Simulation summary

Ir2LaB2N [I4/mmm] (+1.6% strain along [001], no Poisson relaxation) was studied in r²SCAN, where its computed band gap equals 0.00 eV.

In the lab, unstrained Ag (cubic close-packed, Fm-3m) shows a density of 10.5 g/cm³. face-centered cubic Ag (biaxial ε_∥ = -0.75%, (110) plane) was studied in r²SCAN, where its density equals 10.44 g/cm³, its mean distance to the nearest neighbour equals 2.881 Å, its shortest distance from Ag to its first shell of neighbours equals 2.881 Å, its longest distance from Ag to its first shell of neighbours equals 2.925 Å and its strain normal to the (110) plane equals 0.766 %.

Within PBEsol+SOC, L21 GaCo2Ta is found to have a net magnetic moment of 0.49 μB/atom.

Pb2SnSTe2 [P3m1] (+1.6% biaxial strain in the (0001) plane) was studied in PBEsol, where its volume equals 30.3 Å³/atom.

Within r²SCAN+rVV10, BeCu2GeS4 [I-42m] is found to have a formation energy of -0.66 eV/atom.

Al2B [P-3m1] was studied in r²SCAN, where its lowest optical phonon at the zone centre (negative if imaginary) equals 113.5 cm⁻¹.

Within PBEsol, WTiTa2C3 [R3m] is found to have a formation energy of -0.57 eV/atom.

D022 Ni3Ta [I4/mmm] (-3.6% (001) biaxial strain, out-of-plane dimension fixed) was studied in HSE06, where its computed band gap equals 0.00 eV.